Calculated properties

* ZrSF2 (Pmma), (101) surface: r²SCAN surface formation energy 0.49 J/m^2